Simulation summary

According to r2SCAN+rVV10, a Cl atom (in Cl2MoO2; bonded to Mo) of reacted MoO2Cl2 (split into ClMo (on Al), 2 × O (on Al) and Cl (on Al)) on bare Al(111) (coverage 0.91 per nm²) (remark: other products may be lower) has a bond length Cl-Mo of 2.28 Å and a height above the adsorbate-free surface's top heavy atom of 3.6 Å. At the r2SCAN+rVV10 level, a Cl atom (in Cl3MoO; bonded to Mo, and to Ru of the surface) of reacted MoOCl4 (split into Cl3MoO (on Al and Ru) and Cl (on Al and Ru)) on clean (110) surface of RuAl (surface concentration Γ = 1.00 nm⁻²) (remark: other products may be lower) shows a bond length Cl-Mo of 2.36 Å, a bond length Cl-Ru (to the surface) of 2.40 Å and a height above the adsorbate-free surface's top heavy atom of 2.5 Å. At the r2SCAN+rVV10 level, a Cl atom (bonded to Mo, and to Hf of the surface) of intact adsorbed MoO2Cl2 on hydroxylated monoclinic HfO2(-111) surface (2.3 terminal OH/nm², 2.3 bridging OH/nm²) (surface concentration Γ = 0.76 nm⁻²) shows a bond length Cl-Mo of 2.53 Å, a bond length Cl-Hf (to the surface) of 2.63 Å and a height above the adsorbate-free surface's top heavy atom of 0.8 Å. At the r2SCAN+rVV10 level, a Cl atom (in Cl3MoO; bonded to Mo, and to Cu of the surface; one of 2 alike) of the adsorbed product of the step MoOCl4 → MoOCl3* + Cl* on bare Cu(111) (coverage 1.14 per nm²) (remark: may be in another magnetic state; the product may have lower forms) shows a bond length Cl-Mo of 2.43 Å, a bond length Cl-Cu (to the surface) of 2.43 Å and a height above the adsorbate-free surface's top heavy atom of 2.5 Å. According to r2SCAN+rVV10, a Cl atom (bonded to Mo, and to Ni of the surface) of intact adsorbed MoO2Cl2 on bare NiSi(010), in the setting Pnma, whose b is the shortest axis (coverage 0.89 per nm²) (remark: the thin slab distorts; the surface is metastable, as it has a lower form) has a bond length Cl-Mo of 2.37 Å, a bond length Cl-Ni (to the surface) of 2.29 Å and a height above the adsorbate-free surface's top heavy atom of 2.6 Å. At the r2SCAN+rVV10 level, a Cl atom (in Cl3Mo; bonded to Mo, and to Mo of the surface) of the adsorbed product of the step MoCl4* → MoCl3* + Cl* (earlier: MoCl5 dissociates at its bond to Cl) on bare Mo(110) (coverage 0.89 per nm²) (remark: the product may have lower forms) shows a bond length Cl-Mo of 2.46 Å, a bond length Cl-Mo (to the surface) of 2.51 Å and a height above the adsorbate-free surface's top heavy atom of 2.6 Å. According to r2SCAN+rVV10, a Cl atom (bonded to Mo) of intact adsorbed MoO2Cl2 on a-InGaZnO4 functionalized with OH at 6.9 groups/nm² (surface concentration Γ = 0.86 nm⁻²) (remark: one small patch, and a learned potential made the glass; the surface is metastable, as it has a lower form; partly dissociated, with a bond stretched by over 18%; at best metastable, as a reacted form is lower; a bond of the surface opens) has a bond length Cl-Mo of 2.36 Å and a height above the adsorbate-free surface's top heavy atom of 2.1 Å. At the r2SCAN+rVV10 level, a Cl atom (in Cl3H2MoO2; bonded to Mo; one of 3 alike) of the adsorbed product of the step O-MoOCl3* + H2O → O-MoCl3(OH)2* (earlier: MoOCl4 binds at O-H and loses Cl as HCl) on α-cristobalite SiO2(101) with 4.9 single silanols per nm² (coverage 0.61 per nm²) (remark: the product may have lower forms) shows a bond length Cl-Mo of 2.31 Å and a height above the adsorbate-free surface's top heavy atom of 2.4 Å. At the r2SCAN+rVV10 level, a Cl atom (bonded to Mo; one of 2 alike) of intact adsorbed MoO2Cl2 on (100) surface of Si0.5Ge0.5 with each dimer capped by OH at silicon and H at germanium, the groups alternating sides along the row (surface concentration Γ = 0.82 nm⁻²) (remark: one random arrangement of the alloy; at best metastable, as a reacted form is lower) shows a bond length Cl-Mo of 2.29 Å and a height above the adsorbate-free surface's top heavy atom of 2.1 Å. At the r2SCAN+rVV10 level, a Cl atom (bonded to Mo, and to Ru of the surface) of intact adsorbed MoOCl4 on 0.25 ML O(hcp)/Ru(0001)-(2×2) (surface concentration Γ = 0.99 nm⁻²) (remark: at best metastable, as a reacted form is lower) shows a bond length Cl-Mo of 2.65 Å, a bond length Cl-Ru (to the surface) of 2.45 Å and a height above the adsorbate-free surface's top heavy atom of 1.2 Å. At the r2SCAN+rVV10 level, a Cl atom (bonded to Mo, and to Ir of the surface; one of 2 alike) of intact adsorbed MoO2Cl2 on (2×2) phase of fcc-site O on Ir(111) at 1/4 ML coverage (surface concentration Γ = 0.98 nm⁻²) (remark: a bond of the surface opens) shows a bond length Cl-Mo of 2.47 Å, a bond length Cl-Ir (to the surface) of 2.41 Å and a height above the adsorbate-free surface's top heavy atom of 1.2 Å.